Computed values

One H2O molecule in amorphous MgAl2O4 network (at the bottleneck in one periodic cell, closest contact 1.27 Å between H of the gas and O of the glass, opening centred 1.65 Å from the nearest atom of the undisturbed structure) was studied in rev-vdW-DF2 on r2SCAN+rVV10 geometries (remark: not checked against measurements; a learned potential made the glass; bonds of the glass change; for the intact gas, which may also react with the glass; the gas reacts beyond the saddle), where its permeation activation energy E_P (maximum along the most favorable pathway through the glass, measured from the free gas) equals 2.31 eV and its E_TS − E_min for diffusion (TS: highest point of the easiest path through the glass, min: lowest-energy site) equals 2.60 eV.
Within harmonic transition-state theory on rev-vdW-DF2, the reaction CC(O)O* → CO2* + C* on Ru(10-15) precovered with 14.8 O per nm² (1.35 nm² cell) (remark: this method missed its lab check on clean surfaces' barriers; the layer rearranges into a higher form than its reference, and a lower one may exist; the search may have missed a lower arrangement of the layer) is found to have a lg(k_fwd/s⁻¹) at 200 °C of 7.5, a lg(k_fwd/s⁻¹) at 300 °C of 8.7 and a lg(k_fwd/s⁻¹) at 400 °C of 9.5.
Within hybrid DFT (HSE06), N on O's site with added H near the interface of amorphous Al2O3 on ZnO(11-20) (d_int = 2.3 Å (in ZnO, from interface #1)) (remark: one site in one model; the passivant doesn't stay bonded at the defect; this method missed its lab check) is found to have a thermodynamic charge-state transition energy (+3/+2) from the valence band top of ZnO of 0.69 eV, a thermodynamic charge-state transition energy (+2/+1) from the valence band top of ZnO of 1.02 eV and a thermodynamic charge-state transition energy (+1/0) from the valence band top of ZnO of 1.10 eV.
The band of the C-H stretch of CH bonded to three Si (one mode per cell) at the reacting site before the step Cl* + H* → HCl(g) (at neighbouring atoms of two dimers in one row (Si-Cl and C-H)) on slab of Si(001) with an otherwise unterminated 2×1 surface (A_cell = 2.4 nm²) was studied in rev-vdW-DF2 (remark: not checked against measurements), where its infrared intensity I_⊥ (per cell, field perpendicular to the surface plane) equals 0.1 km/mol.
Within PBEsol ΔSCF on r2SCAN geometries, a complex of a silicon monovacancy and arsenic substituting for silicon in 4H-SiC (4H polytype, charge -3, on the Si site with 4 C at 1.88 to 1.89 Å and the Si site with 4 C at 1.89 to 1.90 Å, atom: C with 2 Si at 1.79 Å and 1 As at 1.82 Å, 1.8 Å from the defect) (remark: such values missed their lab check) is found to have a C 1s binding energy shift with respect to the corresponding site in the pristine bulk of -1.98 eV and a C 1s XPS chemical shift vs. the mean of all carbon sites in the defect-free crystal of -2.00 eV.
InN:Si (P6₃mc) with [Si] = 4.5×10²⁰ cm⁻³ (1.39% of In sites) (neutral dopants in a periodic supercell, undoped r2SCAN lattice parameters, without SOC) was studied in TASK on r2SCAN geometries (remark: not checked against measurements), where its doping-induced shift of the lowest sublevel of the split valence band edge equals -0.311 eV, its lowest-sublevel spectral weight of the split valence band edge E_v equals 9 %, its doping-induced shift of the second-lowest VBM-derived level equals 0.003 eV and its spectral weight of the second-lowest sublevel of the split valence band edge equals 87 %.
the second transition state in the aqueous oxidation of the Si-H bond of Si(OSiH3)2(SiH3)-H (a cluster model of silicon's native oxide) by H2O2 with HF (3 further explicit waters, etchant at 1 mol/L, its parts already together, multistep oxidation; at this point: H-O forms, Si-H breaks, O-O breaks and H transfer) was studied in B3LYP-D4/C-PCM, where its distance between the central Si and the leaving H equals 1.592 angstrom and its magnitude of the imaginary vibrational frequency equals 612 cm-1.
The removal of one surface atom as C(g) on diamond(111), with one H on each top C atom, after adsorbing 9.1 O per nm² (0.88 nm² cell) was studied in HSE06//r2SCAN+rVV10 (remark: not checked against measurements; an upper bound), where its E_rem, lowest value among the sites found, any ligands sourced from the surface equals 12.69 eV.
A complex of an oxygen monovacancy and lanthanum substituting for hafnium in HfZrO4 in Pc, #7 (polar orthorhombic phase, Hf and Zr in alternate (001) planes, charge +2, spin 1/2, on the O site with 2 Hf and 1 Zr at a mean 2.11 Å, about C1 symmetry, nucleus: La with 8 O at 2.28 to 3.24 Å, part of the defect, 4.7 Å from the atom with the most spin) was studied in DD-PBE0 on HSE06 geometries (remark: the defect's images may have set the spin's place; the isotropic part lacks core polarization), where its isotropic hyperfine constant a_iso of ¹³⁹La equals 32.3 MHz and its ¹³⁹La dipolar hyperfine term A_dip (A∥ = A_iso + 2A_dip) equals 18.4 MHz.
A surface O atom (bonded to 3 Hf, and to W of the adsorbate; 1.0 Å below the adsorbate-free surface's top heavy atom) beside the adsorbed product of the step O-H* + WCl5 → O-WCl4* + HCl on monoclinic HfO2(-111) hydroxylated to 2.3 bridged and 2.3 terminal OH groups/nm² (adsorbate coverage of 0.76 per nm²) was studied in r2SCAN ΔSCF on r2SCAN+rVV10 geometries (remark: its lab check passed, but had no case like this; the product may have lower forms), where its BE(O 1s) relative to E_vac of the surface prior to adsorption (single-line experimental calibration) equals 535.76 eV, its O 1s binding energy shift relative to the substrate peak equals 0.56 eV, its initial-state contribution to the substrate-referenced oxygen 1s binding-energy shift equals 0.67 eV and its core-hole screening contribution to the O 1s BE shift relative to the substrate signal equals -0.11 eV.
Within ωB97M-V//ωB97X-D3(BJ), the reactant complex of the gas-phase abstraction Ru(C6H6)(chd) + F → Ru(cyclo[CH2CHCHCHCHCH])(C6H6) + HF (doublet; chd: 1,3-cyclohexadiene) (remark: not checked against measurements) is found to have a 298 K enthalpy referenced to the isolated reactants of -239.9 kJ/mol.
Iridium substituting for indium in bixbyite In2O3 (charge +3, spin 3/2, on the In site with 6 O at a mean 2.18 Å, about S6 symmetry, nucleus: Ir with 6 O at 1.93 Å, part of the defect and with the most spin) was studied in hybrid DFT (HSE06), where its N↑ − N↓ in the atom's Voronoi cell equals 1.641 electrons, its net s-electron spin within the atom's projector augmented-wave sphere equals 0.104 electrons, its N_p↑ − N_p↓ in the atom's PAW sphere equals 0.010 electrons, its integrated d spin density inside the atomic PAW sphere equals 1.661 electrons and its f-orbital spin population in the atom's PAW sphere equals -0.001 electrons.